Computed values

Crystal  Space group  Case  Theory  Surface energy [J/m2]
scheelite-type TcAgO₄  -  (112)-oriented surface  r²SCAN+rVV10  0.41
CuHf₄Si₄  C2/m  (001)-oriented surface  r²SCAN  2.00
AuHf  Pm3̄m  (110)-oriented surface  PBEsol  1.65
Ge3SbTe6  P21/m  (20-3) surface  r²SCAN+rVV10  0.26
Zr₃GeSi  Cmmm  (310)-oriented surface  r²SCAN  2.15
MoTa₅  P4/mmm  (111)-oriented surface  r²SCAN  2.85
PbCd₃Ca₄  I4/mmm  (114)-oriented surface  r²SCAN  0.67
AlIn₄Zr₅  P4/m  (310)-oriented surface  r²SCAN  1.34